First-principles data

[DFT-PBEsol] Ga2Al3BN6 [#146], gallium-site iron (Fe_Ga) (site 2 of 2), 1 in 8: net spin moment of the cell = 5 μB, largest spin moment on one atom = 3.478 μB
[DFT (LDA)] Ga4NP2As [#115], arsenic-site silicon (Si_As), 1 in 4 (remark: doubtful): net spin moment of the cell = 0.001 μB, largest spin moment on one atom = 0.000 μB
[vdW-DF-C09] Mg2Ni3O8 [#12], nickel-site rhodium (Rh_Ni) (site 1 of 2), 1 in 6: net spin moment of the cell = 0.960 μB, largest spin moment on one atom = 0.492 μB
[N12] CuTa2O6 [#44], copper-site cobalt (Co_Cu), 1 in 4 (remark: doubtful: the moment doesn't fit the electron count, so bands are partly filled on this k-mesh): net spin moment of the cell = 4.111 μB, largest spin moment on one atom = 2.560 μB
[DFT-r2SCAN] α-PbO2-type SnO2 [#60], tin-site boron (B_Sn), 1 in 8: net spin moment of the cell = 1 μB, largest spin moment on one atom = 0.557 μB
[DFT-PBEsol] SnGeSi6 [#25], neutral tin vacancy (V_Sn), 32-atom cell (remark: doubtful): net spin moment of the cell = 0.393 μB, largest spin moment on one atom = 0.055 μB
[r2SCAN+rVV10] CdSnZnO3 [#11], zinc-site copper (Cu_Zn), 1 in 4: net spin moment of the cell = 1 μB, largest spin moment on one atom = 0.637 μB
[rVV10] ε-InSe, indium-site rhenium (Re_In) (site 1 of 2), 6.25% Re (remark: doubtful: the moment doesn't fit the electron count, so bands are partly filled on this k-mesh): net spin moment of the cell = 1.556 μB, largest spin moment on one atom = 0.817 μB